DFT results

compound & symmetry & system & theory & remark & result \\
\hline
Cl interstitial in amorphous In-Ga-Zn-O (In:Ga:Zn = 1:2:1) & - & site where it relaxes to chloride at q = -1, with Cl–In bonds of 2.57 and 2.82 Å, Fermi level at the CBM, referenced to ½Cl$_{2}$ & r²SCAN & a learned potential made the glass; not checked against measurements; one site in one model & formation energy (charge -1) -1.32 eV \\
migration of one CH$_{3}$CH(CH$_{2}$)CH$_{3}$ group from surface-bound Al(CH$_{3}$CH(CH$_{2}$)CH$_{3}$)3Cl to surface-bound TaCl$_{4}$ to produce Al(CH$_{3}$CH(CH$_{2}$)CH$_{3}$)2Cl* and Ta(CH$_{3}$CH(CH$_{2}$)CH$_{3}$)Cl$_{4}$* on the Al-terminated Al$_{3}$Ta(110) slab & - & - & RPBE//rev-vdW-DF2 & the program warned about an electronic state; the surface itself rearranges & activation barrier from the separately adsorbed reactants 2.11 eV \\
P substituting for the C atom at a dangling-bond site (three Si back bonds) near the interface between SiO$_{2}$ and the polar faces of 4H-SiC & - & at a depth of 0.9 Å in 4H-SiC, measured from interface 2 between its C face (000$\bar{1}$) and SiO$_{2}$ & HISS & one site in one model; not checked against measurements & passivation reaction energy (negative if exothermic) exchanging atoms with black P and graphite (Fermi level at mid-gap of 4H-SiC) -1.09 eV \\
TiSi2 & Fddd & interstitial Si, with a the shortest axis and c the longest & r2SCAN + dilute-defect thermodynamics & not checked against measurements; a host atom left its site as it relaxed & effective formation energy at low temperature (stoichiometric crystal) 2.36 eV \\
P21/c ZrO$_{2}$ with 12.5% of the cations replaced by Cr, charge-balanced by O vacancies at 3.12% site concentration & - & zero stress, one Zr$_{28}$Cr$_{4}$O$_{62}$ special quasirandom structure (SQS) & r2SCAN+rVV10 & - & mean static permittivity (at fixed strain) 18.9; lowest principal static permittivity (at fixed strain) 16.0; middle principal static permittivity (at fixed strain) 19.6; highest principal static permittivity (at fixed strain) 21.1 \\
Σ19 (331)[1$\bar{1}$0] STGB in fcc Au & - & - & RPBE & the same calculation in r2SCAN missed its lab check & grain boundary energy 0.261 J/m² \\
reaction Ru(EtCp)(dmpd)* → Ru(EtCp)* + dmpd* on Ru(0001) precovered with 1.3 dmpd per nm² & - & 1.59 nm² cell, dmpd: 2,4-dimethylpentadienyl & RPBE//rev-vdW-DF2 & only an estimate, as no saddle converged; it binds differently on the clean surface; the clean surface's value is doubtful & energy of the transition state less that on the clean surface, both relative to the gas 1.55 eV \\
InGaZnO$_{4}$ in a low-density amorphous state at 5.24 g/cm³ & - & O atom (of those within 4 Å) whose 1s level changes most at an O vacancy holding one H (charge -1; with two electrons trapped on metals) & HSE06 ΔSCF on r2SCAN geometries & not checked against measurements; a learned potential made the glass; without the cell's charged background, about 0.2 eV higher per unit of positive charge; some sites may ionize in a larger cell; some sites include a lasting rearrangement of the glass; most sites are probably less stable than at charge +1 & core-level O 1s binding-energy shift (relative to its element's mean in the defect-free film, mean over 24 sites) -0.27 eV; core-level O 1s binding-energy shift (relative to its element's mean in the defect-free film, lowest of 24 sites) -1.12 eV; core-level O 1s binding-energy shift (relative to its element's mean in the defect-free film, highest of 24 sites) 0.47 eV; core-level O 1s binding-energy shift (relative to its element's mean in the defect-free film, mean over the 3 sites where it's bonded to 2 Ga and 1 Zn) -0.28 eV; core-level O 1s binding-energy shift (relative to its element's mean in the defect-free film, mean over the 3 sites where it's bonded to 2 In and 1 Ga) -0.19 eV; core-level O 1s binding-energy shift (relative to its element's mean in the defect-free film, mean over the 3 sites where it's bonded to 1 In and 2 Ga) -0.28 eV \\
Si & - & germanium-vacancy complex, charge -1, spin 3/2, about C3v symmetry, nucleus: Si with 4 Si at 2.36 to 2.37 Å, 2.36 Å from the atom with the most spin, mean of 6 alike & PBEsol on HSE06 geometries & the ground state is unsure & net spin on the atom (in its Voronoi cell) 0.044 electrons \\
[Cu(HS)(H$_{2}$O)]⁰(aq) & - & linear, singlet; ligand, in any protonation state: sulfide & B3LYP-D4/C-PCM with no outer waters & - & O-H bond length of the most positive H 0.973 Å; zero-point energy 86.4 kJ/mol; coordination number of Cu 2 \\
pre-reaction complex of the gas-phase reaction CH$_{3}$CH$_{2}$OH + SiH(NH$_{2}$)$_{3}$ → H$_{2}$ + Si(NH$_{2}$)$_{3}$(OCH$_{2}$CH$_{3}$) & - & singlet; second reactant: a molecular model of a hydride on nitride; surface modeled: silicon nitride & ωB97X-D3(BJ) & - & Si-O distance (bond that the reaction forms) 3.60 Å; Si-O Mayer bond order (bond that the reaction forms) 0.00 \\
tetragonal ZrO$_{2}$ & - & substitutional tin on the zirconium site & r²SCAN & - & Bader charge of the Sn atom (defect charge 0) 2.56 e; Bader charge of the Sn atom (defect charge -2) 1.59 e \\
alpha-quartz SiO$_{2}$ & P3$_{2}$21 & interstitial nitrogen atom, charge -1, C1 symmetry, atom: the defect's N, with 1 O and 2 Si as neighbours & r²SCAN & - & single-atom (Einstein) wavenumber (stiffest axis, with all other atoms held) 995 cm-1; single-atom (Einstein) wavenumber (middle axis, with all other atoms held) 788 cm-1; single-atom (Einstein) wavenumber (softest axis, with all other atoms held) 363 cm-1 \\
gaseous IrCp(CO)(OH2) & - & name: aqua(carbonyl)(cyclopentadienyl)iridium & ωB97M-V without VV10//ωB97X-D3(BJ) & not checked against measurements & mean static electronic polarizability 16.8 Å³ \\
wurtzite AlN with Zn on 16.7% of the cation sites and Si on 16.7% of the cation sites & - & (0001) film at 0% biaxial strain, one quasi-random Al32Zn8Si8N48 cell & r2SCAN+rVV10 & - & mean Born effective charge of Al (perpendicular to c) 2.59 e; mean Born effective charge of Al (along c) 2.73 e; mean Born effective charge of Zn (perpendicular to c) 1.79 e; mean Born effective charge of Zn (along c) 1.91 e; mean Born effective charge of Si (perpendicular to c) 3.13 e; mean Born effective charge of Si (along c) 3.21 e \\
fluorinated m-HfO$_{2}$($\bar{1}$11) with 18.3 F/nm² & - & ligand transfer F* + AlCl(CH3)2 → Cl* + AlF(CH3)2, which hands Cl to a top Hf atom (originally bonded to 5 F and 3 O; already with 1 Cl in place of as many F), lateral cell area of 1.31 nm² & r2SCAN+rVV10 & the starting surface has a lower form; the surface is metastable, as it has a lower form & Bader charge of the reacting Hf atom at the transition state 2.75 e; Bader charge of the reacting F atom at the transition state -0.84 e; Bader charge of the reacting Al atom at the transition state 2.44 e; Bader charge of the reacting Cl atom at the transition state -0.66 e \\
Pca2_1 Hf$_{0.5}$Zr$_{0.5}$O$_{2}$:(Gd,Ge) with 6.25% Gd and 3.12% Ge on the cation sublattice and 1.56% charge-compensating V_O on the O sublattice & - & fully relaxed, one Zr$_{15}$Hf$_{14}$Gd$_{2}$GeO$_{63}$ SQS, lowest unconstrained polarization switching pathway found for 32 f.u. & r2SCAN+rVV10 & 4f levels left out & volume per cation site (at the transition state) 33.97 Å³; calculated band gap (at the transition state) 4.09 eV \\
GaN (space group P63mc) with 1.39% Ge occupancy of the Ga sites (6.1×10²⁰ Ge atoms per cm³) & - & periodically doped with neutral impurities, r2SCAN cell parameters from before doping, excluding SOC & LAK on r2SCAN geometries & not checked against measurements & Fermi level above the conduction band edge 0.925 eV \\
amorphous mixed oxide of indium, gallium and zinc in the atomic proportions 2:1:2 & - & O atom (bonded to 3 In; 3.74 Å from the defect) at an O vacancy (charge +2; the missing O was bonded to 2 In and 2 Zn; nearest metals Zn at 1.8 Å, In at 2.3 Å, Zn at 2.9 Å, In at 2.9 Å and Zn at 3.2 Å) & r²SCAN & such values missed their lab check; a learned potential made the glass & quadrupole coupling C_Q of ¹⁷O 5.47 MHz; field-gradient asymmetry η 0.65 \\
reaction acac* → CH3C(CH)O* + CH3CO* on Al/Rh-terminated RhAl(110) & - & acac: acetylacetonate & harmonic transition-state theory on rev-vdW-DF2 & this method missed its lab check on barriers & log10 of the forward rate constant in s⁻¹ (200 °C) 6.8; log10 of the forward rate constant in s⁻¹ (300 °C) 8.0; log10 of the forward rate constant in s⁻¹ (400 °C) 8.8; log10 of the backward rate constant in s⁻¹ (300 °C, per site at unit coverages) 7.0 \\
wurtzite GaN with 25% Sc on the cation sublattice, the Sc atoms occupying only every other basal plane & - & no applied stress, Ga$_{36}$Sc$_{12}$N$_{48}$ supercell, polarization reversed uniformly by way of the layered hexagonal phase & LDA & the same calculation in r2SCAN+rVV10 missed its lab check; real films switch at far lower fields & intrinsic coercive field from the path's steepest slope (forward) 28.9 MV/cm; intrinsic coercive field from the path's steepest slope (backward) 28.9 MV/cm \\
zinc blende GaN with Mg on 33.3% of the cation sites and Nb on 16.7% of the cation sites & - & stress-free, one quasi-random Ga24Mg16Nb8N48 cell & PBEsol & not checked against measurements & energy relative to the wurtzite phase 52.4 meV per formula unit \\
gas-phase reaction WF3(OH)3 → WF2(OH)3 + F & - & - & CCSD(T)//PBE0-D3(BJ) & - & bond dissociation enthalpy at 298 K 454.8 kJ/mol \\
amorphous TiO2 with 4.1 OH per nm² & - & reaction O-H* + MoCl5 → O-MoCl4* + HCl, 1.46 nm² cell & HSE06-D3(BJ)//r2SCAN+rVV10 & r2SCAN+rVV10 missed its lab check on barriers; includes a surface proton's move; one patch of a glass that a learned potential made & activation barrier (from the adsorbed state) 0.51 eV \\